Task: estimate the HSE06 (partly with r2SCAN force constants) + T-matrix and Boltzmann transport result for As_O in MgO in Fm-3m, no. 225 (defect charge +1, spin moment 2 μB, concentration 1·10²⁰ cm⁻³, neglecting scattering by free electrons and holes) (remark: the same calculation in r2SCAN missed its lab check on dopants that give free carriers; the defect's scattering is probably a little low; leaves out scattering by the defect's spin or reorientation).
Answer: κph at 300 K for a 20 nm phonon-boundary scattering length 14.3 W/mK, κph at 300 K for a 100 nm phonon-boundary scattering length 20.6 W/mK and κph at 300 K for a 1000 nm phonon-boundary scattering length 27.0 W/mK